Relaxed structures from a DFT study of interstitial H near the interface of GeO2 on Ge(001)

They can include metastable forms and reference structures, such as a clean host or a free molecule. Learned potentials proposed many of the starting structures, and made any amorphous part.

A periodic cell (Ge124H7O63, charge -1), relaxed in r2SCAN:
194
Lattice="11.3532 0 0 0 11.3532 0 0.4811 -0.3806 28.5721" pbc="T T T"
O 5.012 4.821 0.106
H 4.358 9.275 0.054
O 5.785 0.569 0.579
O 3.171 2.816 0.811
O 8.58 8.219 0.781
H 11.126 5.445 1.002
Ge 7.212 1.364 1.312
Ge 2.029 7.439 1.284
Ge 9.761 9.465 1.314
Ge 1.977 1.647 1.446
Ge 4.282 4.021 1.513
Ge 10.184 4.365 1.53
Ge 3.869 9.167 1.482
Ge 7.457 7.109 1.668
Ge 8.602 11.184 2.646
Ge 2.935 5.627 2.737
Ge 0.195 8.394 2.663
Ge 3.06 11.174 2.708
Ge 0.187 2.759 2.751
Ge 5.919 2.782 2.832
Ge 5.737 8.354 2.859
Ge 8.744 5.589 3.036
Ge 10.074 1.269 4.068
Ge 4.495 1.25 4.167
Ge 1.555 4.196 4.205
Ge 1.526 9.88 4.151
Ge 7.195 9.851 4.178
Ge 7.256 4.162 4.322
Ge 4.387 6.899 4.26
Ge 10.217 7.043 4.277
Ge 3.027 2.719 5.545
Ge 8.712 2.677 5.598
Ge 2.969 8.416 5.577
Ge 8.683 8.454 5.586
Ge 0.111 11.271 5.57
Ge 5.796 5.545 5.696
Ge 0.203 5.58 5.702
Ge 5.86 11.247 5.669
Ge 1.574 1.324 6.971
Ge 10.124 4.096 7.038
Ge 7.26 7.002 7.001
Ge 4.407 9.809 7.028
Ge 10.093 9.86 7.031
Ge 7.296 1.301 7.071
Ge 4.404 4.096 7.073
Ge 1.645 6.983 7.082
Ge 2.988 -0.093 8.4
Ge 8.633 5.503 8.367
Ge 0.221 8.449 8.408
Ge 5.852 8.402 8.448
Ge 8.693 -0.113 8.499
Ge 0.215 2.724 8.463
Ge 5.85 2.701 8.471
Ge 3.015 5.531 8.507
H 8.774 8.295 8.63
Ge 9.752 7.305 9.557
Ge 4.382 1.307 9.858
Ge 10.129 1.319 9.887
Ge 7.27 4.146 9.859
Ge 4.449 6.985 9.887
Ge 1.621 9.831 9.851
Ge 7.24 9.828 9.905
Ge 1.545 4.17 9.952
Ge 11.354 5.692 11.122
Ge 0.199 -0.137 11.278
Ge 5.764 -0.108 11.272
Ge 3.011 2.725 11.304
Ge 8.725 2.788 11.277
Ge 5.859 5.549 11.298
Ge 3.016 8.413 11.291
Ge 8.619 8.434 11.389
Ge 7.202 1.388 12.573
Ge 1.543 6.946 12.595
Ge 1.63 1.25 12.719
Ge 4.429 4.15 12.739
Ge 10.165 4.199 12.706
Ge 10.145 9.813 12.72
Ge 7.231 6.953 12.766
Ge 4.389 9.831 12.772
Ge 8.632 -0.025 13.899
Ge 5.861 2.72 14.147
Ge 11.57 2.686 14.072
Ge 2.959 5.606 14.071
Ge 0.255 8.36 14.122
Ge 8.702 5.573 14.158
Ge 5.777 8.364 14.166
Ge 2.995 -0.126 14.276
Ge 7.327 9.854 15.315
Ge 10.079 1.249 15.377
Ge 1.635 4.111 15.482
Ge 7.274 4.158 15.573
Ge 4.268 7.006 15.623
Ge 10.187 6.954 15.56
Ge 4.525 1.261 15.651
Ge 1.562 9.761 15.728
Ge 9.175 8.932 16.574
Ge 10.893 10.753 16.721
Ge 8.967 2.88 16.79
Ge 3.34 3.036 16.913
Ge 11.366 5.259 16.886
Ge 5.647 5.451 16.884
Ge 6.037 11.125 16.897
O 10.121 4.085 17.349
Ge 2.96 8.388 17.284
O 4.498 4.247 17.539
H 6.915 0.617 17.818
H 0.612 5.635 18.222
O 6.394 6.423 18.188
O 8.411 8.812 18.191
O 8.482 2.147 18.343
O 10.808 0.15 18.351
O 2.525 2.467 18.389
Ge 4.714 9.715 18.378
O 2.117 7.429 18.606
O 3.961 11.076 19.242
O 10.692 7.487 19.364
O 6.735 3.886 19.559
O 5.518 8.743 19.646
Ge 6.367 7.218 19.748
Ge 9.206 8.39 19.682
O 1.117 9.74 19.704
Ge 8.249 3.014 19.826
Ge 0.975 8 19.813
Ge 11.077 10.787 19.908
Ge 2.61 2.958 20.058
O 9.62 4.02 20.202
O 3.84 4.169 20.311
O 1.12 3.755 20.47
O 7.966 7.459 20.467
O 9.721 9.842 20.528
Ge 5.508 4.406 20.715
Ge 3.974 0.221 20.899
O 5.648 6.132 20.94
O 11.495 0.733 20.962
O 2.867 1.555 21.066
O 8.044 1.906 21.163
O 5.601 0.692 21.338
Ge 10.959 3.894 21.313
O 1.267 7.583 21.489
O 3.503 10.222 21.889
Ge 6.573 1.913 22.111
O 10.899 5.425 22.106
O 5.884 3.525 22.185
Ge 11.233 1.091 22.649
O 10.69 2.746 22.595
O 5.697 8.416 22.584
Ge 0.44 6.731 22.788
O 10.048 -0.012 23.243
Ge 4.425 9.498 23.174
O 3.402 2.826 23.601
O 10.462 7.568 23.617
O 1.282 0.967 23.69
O 6.983 1.526 23.746
O 7.719 6.429 23.708
Ge 6.128 7.181 23.779
O 1.717 6.248 23.889
H 3.915 3.544 23.992
O 4.684 6.144 23.964
O 3.231 8.626 24.104
O 5.024 10.827 24.143
Ge 6.56 0.098 24.649
Ge 2.1 2.226 24.591
Ge 9.254 6.733 24.609
Ge 3.196 6.938 24.554
O 7.923 10.353 24.622
Ge 9.522 -0.278 24.897
O 0.992 3.541 24.878
O 10.053 5.251 25.099
O 6.04 8.237 25.188
O 10.48 9.785 25.553
H 9.498 0.976 25.745
O 2.807 1.513 26.021
Ge 11.245 4.311 25.979
O 8.75 7.635 26.036
O 6.417 0.676 26.294
O 3.099 6.707 26.284
Ge 7.106 8.013 26.543
O 1.701 10.188 26.467
O 10.382 3.009 26.787
O 0.463 7.723 26.872
Ge 11.529 9.44 26.881
Ge 2.658 0.146 27.082
O 0.872 5.104 27.2
O 6.403 6.606 27.29
Ge 1.742 6.633 27.427
O 4.2 10.755 27.449
O 6.929 9.463 27.505
O 8.124 4.354 27.646
Ge 5.938 10.933 27.558
Ge 9.359 3.227 28.214
O 10.814 9.904 28.412
O 1.783 0.643 28.509
O 8.602 1.653 28.508
Ge 6.957 5.407 28.452

A periodic cell (Ge124H7O63, charge -1), relaxed in r2SCAN:
194
Lattice="11.3532 0 0 0 11.3532 0 0.4811 -0.3806 28.5721" pbc="T T T"
O 5.014 4.807 0.101
H 4.36 9.271 0.064
O 5.788 0.56 0.586
O 3.178 2.804 0.808
O 8.584 8.215 0.773
H 11.127 5.422 1.002
Ge 7.209 1.371 1.317
Ge 2.058 7.409 1.293
Ge 9.752 9.483 1.287
Ge 1.973 1.654 1.459
Ge 4.268 4.028 1.517
Ge 10.206 4.327 1.538
Ge 3.871 9.159 1.491
Ge 7.451 7.108 1.653
Ge 0.214 8.42 2.602
Ge 3.063 11.175 2.709
Ge 8.595 11.183 2.65
Ge 0.243 2.785 2.814
Ge 5.91 2.791 2.836
Ge 2.889 5.576 2.78
Ge 5.743 8.354 2.863
Ge 8.742 5.575 2.999
Ge 10.096 1.252 4.06
Ge 1.532 9.869 4.147
Ge 4.492 1.253 4.169
Ge 4.399 6.873 4.246
Ge 10.193 7.096 4.171
Ge 7.18 9.865 4.187
Ge 7.271 4.159 4.322
Ge 1.424 4.318 4.367
Ge 2.992 2.752 5.475
Ge 8.715 2.648 5.584
Ge 2.995 8.409 5.56
Ge 8.681 8.454 5.555
Ge 0.118 11.247 5.589
Ge 5.814 5.536 5.714
Ge 5.855 11.255 5.662
Ge 11.227 5.912 5.995
Ge 1.604 1.323 6.948
H 10.209 6.856 6.919
Ge 4.4 4.063 7.048
Ge 7.285 7.012 7.005
Ge 4.413 9.813 7.016
Ge 10.087 9.825 7.043
Ge 7.293 1.293 7.063
Ge 10.072 4.056 7.063
Ge 1.683 7.046 7.116
Ge 2.985 -0.103 8.394
Ge 0.206 2.691 8.434
Ge 8.666 5.559 8.419
Ge 5.849 8.404 8.435
Ge 5.859 2.706 8.466
Ge 3.043 5.537 8.477
Ge 0.177 8.424 8.472
Ge 8.693 11.239 8.489
Ge 4.401 1.289 9.841
Ge 10.135 1.308 9.887
Ge 1.579 4.134 9.884
Ge 7.255 4.18 9.856
Ge 4.459 6.979 9.885
Ge 10.081 6.971 9.853
Ge 7.248 9.818 9.892
Ge 1.594 9.852 9.859
Ge 8.705 2.784 11.244
Ge 0.207 -0.117 11.299
Ge 5.782 -0.124 11.28
Ge 3.021 2.714 11.297
Ge 5.845 5.543 11.313
Ge 11.496 5.563 11.279
Ge 3.027 8.437 11.262
Ge 8.673 8.382 11.299
Ge 7.209 1.387 12.572
Ge 1.594 7.003 12.636
Ge 1.633 1.265 12.732
Ge 4.417 4.148 12.744
Ge 10.108 4.154 12.742
Ge 7.241 6.967 12.73
Ge 10.134 9.805 12.684
Ge 4.393 9.827 12.772
Ge 8.63 -0.041 13.886
Ge 5.857 2.717 14.142
Ge 11.575 2.688 14.094
Ge 2.964 5.599 14.092
Ge 11.588 8.379 14.128
Ge 8.686 5.597 14.161
Ge 5.791 8.364 14.155
Ge 3 -0.121 14.276
Ge 7.324 9.856 15.316
Ge 10.069 1.239 15.371
Ge 1.629 4.119 15.506
Ge 7.265 4.161 15.567
Ge 4.277 7.013 15.623
Ge 10.186 6.956 15.569
Ge 4.53 1.26 15.654
Ge 1.562 9.769 15.729
Ge 9.174 8.938 16.577
Ge 10.894 10.76 16.727
Ge 8.952 2.873 16.782
Ge 3.344 3.032 16.919
Ge 11.356 5.26 16.905
Ge 5.645 5.452 16.885
Ge 6.037 11.123 16.901
O 10.107 4.079 17.332
Ge 2.956 8.392 17.284
O 4.496 4.25 17.541
H 6.916 0.61 17.824
O 6.399 6.426 18.181
O 8.41 8.824 18.191
O 8.47 2.143 18.335
H 0.582 5.627 18.252
O 10.8 0.158 18.353
O 2.534 2.455 18.391
Ge 4.711 9.714 18.381
O 2.107 7.433 18.599
O 3.962 11.075 19.243
O 10.689 7.499 19.355
O 6.74 3.887 19.558
O 5.516 8.737 19.642
Ge 6.366 7.213 19.747
Ge 9.203 8.397 19.683
O 1.113 9.748 19.694
Ge 8.251 3.01 19.825
Ge 0.971 8.009 19.813
Ge 11.074 10.795 19.913
Ge 2.613 2.948 20.061
O 9.629 4.01 20.184
O 3.847 4.155 20.31
O 1.123 3.75 20.454
O 7.966 7.457 20.461
O 9.718 9.848 20.529
Ge 5.512 4.398 20.719
Ge 3.978 0.217 20.903
O 5.645 6.126 20.933
O 11.489 0.742 20.964
O 2.864 1.544 21.067
O 8.05 1.904 21.162
O 5.606 0.699 21.322
Ge 10.964 3.897 21.303
O 1.264 7.599 21.488
O 3.513 10.211 21.883
Ge 6.58 1.906 22.115
O 10.904 5.439 22.069
O 5.893 3.521 22.187
O 10.697 2.759 22.593
O 5.7 8.404 22.579
Ge 11.23 1.101 22.654
Ge 0.439 6.734 22.783
O 10.032 0.01 23.241
Ge 4.432 9.488 23.174
O 3.398 2.823 23.601
O 10.457 7.564 23.605
O 1.28 0.969 23.69
O 6.988 1.516 23.747
O 7.72 6.422 23.707
Ge 6.13 7.175 23.783
O 1.719 6.244 23.875
H 3.927 3.524 24.002
O 4.686 6.139 23.964
O 3.233 8.62 24.099
O 5.032 10.825 24.128
Ge 2.1 2.223 24.599
Ge 9.255 6.731 24.609
Ge 3.196 6.932 24.553
O 7.93 10.342 24.62
Ge 6.566 0.087 24.653
Ge 9.529 -0.291 24.898
O 0.993 3.538 24.882
O 10.064 5.251 25.087
O 6.044 8.242 25.182
O 10.513 9.769 25.509
H 9.507 0.948 25.767
O 2.809 1.508 26.025
Ge 11.244 4.308 25.984
O 8.752 7.641 26.03
O 6.422 0.664 26.296
O 3.095 6.703 26.28
Ge 7.105 8.007 26.541
O 1.704 10.188 26.472
O 10.377 3.006 26.783
O 0.467 7.724 26.894
Ge 11.529 9.44 26.871
Ge 2.66 0.144 27.095
O 0.871 5.104 27.201
O 6.404 6.586 27.259
Ge 1.748 6.629 27.438
O 4.204 10.748 27.444
O 6.928 9.453 27.508
Ge 5.941 10.927 27.566
O 8.138 4.359 27.658
Ge 9.364 3.218 28.222
Ge 6.949 5.403 28.444
O 10.759 9.926 28.368
O 1.785 0.635 28.521
O 8.587 1.65 28.501

A periodic cell (Ge124H7O63, charge -1), relaxed in r2SCAN:
194
Lattice="11.3532 0 0 0 11.3532 0 0.4811 -0.3806 28.5721" pbc="T T T"
O 5.058 4.73 0.024
H 4.367 9.306 0.074
O 5.759 0.592 0.572
O 8.572 8.161 0.739
O 3.165 2.805 0.789
H 11.131 5.434 1.023
Ge 7.203 1.359 1.309
Ge 2.044 7.455 1.276
Ge 9.733 9.431 1.257
Ge 1.969 1.652 1.45
Ge 4.301 4.007 1.461
Ge 10.185 4.354 1.546
Ge 3.868 9.192 1.497
Ge 7.438 7.086 1.661
Ge 0.19 8.412 2.627
Ge 8.594 11.141 2.59
Ge 2.971 5.62 2.682
Ge 3.055 11.192 2.729
Ge 0.179 2.744 2.772
Ge 5.913 2.784 2.831
Ge 5.732 8.353 2.864
Ge 8.743 5.596 3.042
Ge 10.024 1.217 4.035
Ge 4.487 1.27 4.183
Ge 1.56 4.237 4.168
Ge 1.512 9.881 4.152
Ge 7.175 9.873 4.163
Ge 7.243 4.175 4.323
Ge 4.385 6.891 4.259
Ge 10.201 7.093 4.261
Ge 2.985 2.728 5.538
Ge 0.106 -0.075 5.582
Ge 8.678 2.653 5.561
Ge 2.957 8.412 5.572
Ge 8.657 8.483 5.572
Ge 5.796 5.548 5.718
Ge 0.193 5.639 5.653
Ge 5.848 11.256 5.667
Ge 10.86 3.413 6.305
Ge 1.58 1.313 7.005
Ge 7.235 7.057 7.016
Ge 4.411 9.797 7.018
Ge 10.072 9.856 7.043
Ge 7.283 1.308 7.066
Ge 4.382 4.092 7.069
Ge 1.601 7.006 7.078
H 9.43 4.779 7.606
Ge 3.008 11.22 8.391
Ge 8.684 -0.094 8.504
Ge 0.193 2.695 8.505
Ge 5.841 2.712 8.472
Ge 2.997 5.555 8.489
Ge 8.566 5.687 8.5
Ge 0.143 8.417 8.456
Ge 5.831 8.419 8.454
Ge 1.593 9.834 9.842
Ge 4.391 1.286 9.851
Ge 10.117 1.316 9.925
Ge 1.571 4.137 9.92
Ge 7.225 4.187 9.871
Ge 4.433 6.985 9.889
Ge 10.065 7.013 9.893
Ge 7.237 9.838 9.902
Ge 0.193 -0.137 11.295
Ge 5.773 -0.109 11.296
Ge 3.021 2.715 11.315
Ge 8.685 2.799 11.26
Ge 5.821 5.551 11.324
Ge 11.482 5.575 11.292
Ge 3.006 8.435 11.274
Ge 8.66 8.415 11.326
Ge 7.194 1.401 12.59
Ge 1.622 1.256 12.727
Ge 1.577 7.008 12.655
Ge 7.228 6.975 12.736
Ge 10.13 9.815 12.712
Ge 4.41 4.147 12.763
Ge 10.093 4.166 12.753
Ge 4.377 9.835 12.777
Ge 8.626 -0.022 13.9
Ge 11.564 2.688 14.088
Ge 2.951 5.6 14.102
Ge 5.848 2.725 14.166
Ge 8.672 5.608 14.174
Ge 5.778 8.373 14.159
Ge 11.578 8.383 14.151
Ge 2.988 -0.115 14.286
Ge 7.316 9.865 15.321
Ge 10.063 1.251 15.384
Ge 1.617 4.117 15.509
Ge 7.259 4.169 15.584
Ge 4.268 7.018 15.628
Ge 10.174 6.962 15.586
Ge 4.519 1.264 15.667
Ge 1.555 9.776 15.743
Ge 9.163 8.947 16.587
Ge 10.886 10.768 16.736
Ge 8.949 2.883 16.795
Ge 6.03 -0.224 16.91
Ge 3.332 3.036 16.926
Ge 11.349 5.263 16.912
Ge 5.634 5.459 16.895
Ge 2.952 8.398 17.292
O 10.104 4.086 17.353
O 4.483 4.258 17.546
H 6.911 0.618 17.83
O 6.382 6.44 18.189
O 8.402 8.838 18.203
O 8.461 2.151 18.344
H 0.587 5.637 18.251
O 10.787 0.164 18.363
O 2.524 2.459 18.399
Ge 4.707 9.721 18.39
O 2.104 7.438 18.607
O 3.954 11.083 19.247
O 10.684 7.505 19.36
O 6.732 3.9 19.563
Ge 9.198 8.403 19.692
O 5.512 8.75 19.656
O 1.106 9.756 19.697
Ge 8.243 3.022 19.831
Ge 6.358 7.223 19.756
Ge 0.966 8.017 19.818
Ge 11.067 10.801 19.921
Ge 2.606 2.955 20.068
O 9.62 4.023 20.193
O 3.838 4.164 20.315
O 1.116 3.759 20.459
O 7.961 7.461 20.468
O 9.716 9.851 20.542
Ge 5.503 4.409 20.724
Ge 3.971 0.224 20.908
O 5.636 6.137 20.941
O 11.488 0.749 20.969
O 2.859 1.553 21.076
O 8.043 1.915 21.167
O 5.599 0.706 21.326
Ge 10.957 3.908 21.308
O 1.26 7.61 21.493
O 3.509 10.215 21.885
Ge 6.571 1.916 22.117
O 10.9 5.45 22.075
O 5.884 3.53 22.191
O 10.695 2.771 22.599
O 5.707 8.415 22.59
Ge 11.226 1.112 22.657
Ge 0.442 6.74 22.789
O 10.021 0.026 23.237
Ge 4.429 9.493 23.175
O 3.406 2.815 23.614
O 10.464 7.568 23.62
O 1.272 0.975 23.698
O 6.98 1.528 23.749
O 7.726 6.431 23.719
Ge 6.137 7.186 23.794
O 1.728 6.243 23.87
H 3.933 3.517 24.015
O 4.696 6.146 23.966
O 3.235 8.621 24.102
O 5.023 10.833 24.131
Ge 6.558 0.096 24.65
Ge 2.098 2.226 24.606
Ge 9.262 6.735 24.622
Ge 3.202 6.932 24.551
O 7.92 10.35 24.613
Ge 9.518 -0.281 24.891
O 1.001 3.551 24.885
O 10.069 5.253 25.098
O 6.048 8.245 25.198
O 10.502 9.777 25.492
H 9.495 0.953 25.768
O 2.792 1.515 26.04
Ge 11.252 4.312 25.993
O 8.757 7.645 26.044
O 6.418 0.674 26.292
O 3.104 6.694 26.278
O 1.697 10.187 26.452
Ge 7.112 8.016 26.557
O 10.398 3.004 26.797
O 0.471 7.715 26.833
Ge 11.524 9.429 26.842
Ge 2.654 0.134 27.087
O 0.878 5.107 27.213
O 6.403 6.607 27.291
Ge 1.748 6.64 27.424
O 4.2 10.736 27.417
O 6.936 9.47 27.514
O 8.177 4.397 27.62
Ge 5.933 10.934 27.558
Ge 9.366 3.234 28.219
Ge 6.96 5.386 28.432
O 10.764 9.883 28.352
O 1.784 0.602 28.526
O 8.573 1.676 28.503

A periodic cell (Ge124H7O63, charge -1), relaxed in r2SCAN:
194
Lattice="11.3532 0 0 0 11.3532 0 0.4811 -0.3806 28.5721" pbc="T T T"
O 5.025 4.782 0.066
H 4.359 9.271 0.053
O 5.781 0.561 0.575
O 3.17 2.805 0.802
O 8.575 8.19 0.756
H 11.154 5.398 0.999
Ge 7.214 1.361 1.294
Ge 2.034 7.432 1.272
Ge 9.753 9.438 1.288
Ge 1.979 1.634 1.439
Ge 4.29 4.012 1.488
Ge 10.191 4.335 1.523
Ge 3.872 9.156 1.48
Ge 7.45 7.088 1.655
Ge 0.194 8.383 2.641
Ge 8.6 11.165 2.611
Ge 2.955 5.623 2.716
Ge 3.06 11.163 2.703
Ge 0.19 2.729 2.752
Ge 5.922 2.778 2.817
Ge 5.741 8.341 2.853
Ge 8.75 5.575 3.016
Ge 4.5 1.246 4.149
Ge 10.079 1.212 4.052
Ge 1.525 9.858 4.137
Ge 1.574 4.189 4.173
Ge 7.19 9.861 4.156
Ge 7.277 4.139 4.307
Ge 4.398 6.888 4.261
Ge 10.23 7.027 4.251
Ge 3.035 2.717 5.528
Ge 8.69 8.455 5.53
Ge 8.724 2.621 5.554
Ge 2.964 8.412 5.568
Ge 0.119 11.233 5.585
Ge 5.824 5.525 5.687
Ge 0.226 5.565 5.664
Ge 5.845 11.241 5.654
Ge 10.187 4.013 6.937
Ge 7.252 7.054 6.939
Ge 1.579 1.32 6.96
Ge 7.292 1.286 7.046
Ge 4.365 9.837 7.022
Ge 10.069 9.828 7.039
Ge 4.407 4.098 7.062
Ge 1.619 6.991 7.065
H 9.219 4.84 7.811
Ge 2.967 -0.081 8.395
Ge 0.213 2.696 8.435
Ge 0.166 8.404 8.441
Ge 5.833 8.424 8.407
Ge 5.859 2.697 8.452
Ge 3.026 5.565 8.486
Ge 8.676 11.232 8.495
Ge 7.958 6.32 9.117
Ge 4.402 1.293 9.847
Ge 1.596 9.832 9.835
Ge 10.14 1.296 9.877
Ge 1.599 4.124 9.888
Ge 7.251 4.137 9.864
Ge 4.486 6.976 9.886
Ge 10.137 6.999 9.899
Ge 7.251 9.793 9.9
Ge 8.72 2.766 11.238
Ge 3.026 8.421 11.249
Ge 0.201 -0.14 11.285
Ge 5.792 -0.123 11.273
Ge 3.03 2.712 11.31
Ge 5.827 5.5 11.332
Ge 11.527 5.549 11.284
Ge 8.71 8.412 11.331
Ge 7.196 1.404 12.577
Ge 1.588 7.015 12.65
Ge 1.629 1.253 12.713
Ge 10.102 4.161 12.735
Ge 7.237 6.967 12.708
Ge 10.119 9.851 12.732
Ge 4.38 4.164 12.788
Ge 4.387 9.83 12.76
Ge 8.62 0.008 13.918
Ge 11.569 2.687 14.076
Ge 2.93 5.61 14.127
Ge 5.789 8.365 14.142
Ge 11.585 8.401 14.135
Ge 5.838 2.727 14.152
Ge 8.676 5.607 14.159
Ge 2.998 -0.121 14.272
Ge 7.315 9.866 15.313
Ge 10.07 1.27 15.393
Ge 1.6 4.114 15.517
Ge 7.26 4.164 15.567
Ge 4.275 7.025 15.627
Ge 10.186 6.965 15.562
Ge 4.525 1.259 15.658
Ge 1.565 9.774 15.735
Ge 9.167 8.944 16.568
Ge 10.891 10.767 16.721
Ge 8.949 2.898 16.801
Ge 3.334 3.035 16.917
Ge 11.338 5.27 16.913
Ge 5.639 5.458 16.884
Ge 6.034 11.125 16.907
Ge 2.96 8.399 17.288
O 10.056 4.139 17.375
O 4.486 4.256 17.535
H 6.914 0.617 17.826
H 0.589 5.648 18.246
O 6.387 6.428 18.189
O 8.411 8.831 18.188
O 8.467 2.152 18.348
O 10.798 0.158 18.353
O 2.528 2.463 18.396
Ge 4.71 9.721 18.387
O 2.112 7.437 18.604
O 3.958 11.084 19.249
O 10.689 7.501 19.36
O 6.73 3.893 19.566
Ge 6.363 7.221 19.749
Ge 9.202 8.401 19.68
O 5.515 8.747 19.652
O 1.113 9.751 19.703
Ge 8.243 3.019 19.834
Ge 0.972 8.011 19.813
Ge 11.072 10.796 19.91
Ge 2.608 2.96 20.064
O 9.617 4.02 20.208
O 3.838 4.171 20.315
O 1.117 3.759 20.465
O 7.965 7.464 20.461
O 9.717 9.851 20.531
Ge 5.504 4.412 20.723
Ge 3.968 0.227 20.907
O 5.646 6.138 20.944
O 11.489 0.744 20.962
O 2.859 1.558 21.073
O 8.039 1.912 21.171
O 5.595 0.701 21.343
Ge 10.958 3.899 21.315
O 1.268 7.596 21.488
O 3.501 10.222 21.891
Ge 6.567 1.919 22.119
O 10.899 5.436 22.095
O 5.881 3.533 22.192
O 10.697 2.756 22.602
O 5.701 8.42 22.581
Ge 11.232 1.098 22.651
Ge 0.444 6.736 22.783
O 10.041 0 23.239
Ge 4.426 9.496 23.174
O 3.413 2.812 23.601
O 10.468 7.57 23.616
O 1.281 0.965 23.691
O 7.725 6.431 23.699
O 6.977 1.53 23.753
Ge 6.134 7.183 23.773
O 1.724 6.243 23.875
H 3.929 3.527 23.993
O 4.693 6.143 23.953
O 3.234 8.621 24.103
O 5.021 10.826 24.143
Ge 3.202 6.93 24.545
Ge 6.557 0.096 24.649
Ge 2.106 2.22 24.59
Ge 9.26 6.731 24.604
O 7.92 10.352 24.612
Ge 9.519 -0.28 24.891
O 1.01 3.545 24.874
O 10.059 5.245 25.085
O 6.046 8.235 25.184
O 10.481 9.779 25.533
H 9.494 0.967 25.749
O 2.81 1.508 26.021
Ge 11.249 4.307 25.968
O 8.755 7.63 26.033
O 6.417 0.668 26.295
O 3.105 6.688 26.273
O 1.699 10.187 26.45
Ge 7.11 8.004 26.54
O 10.39 2.999 26.77
O 0.472 7.715 26.841
Ge 11.53 9.43 26.86
Ge 2.659 0.136 27.076
O 0.866 5.101 27.197
O 6.404 6.594 27.278
Ge 1.745 6.627 27.414
O 4.199 10.739 27.439
O 6.931 9.453 27.504
O 8.148 4.36 27.631
Ge 5.936 10.921 27.556
Ge 9.367 3.215 28.197
Ge 6.958 5.389 28.434
O 10.811 9.884 28.391
O 1.784 0.626 28.505
O 8.592 1.649 28.481
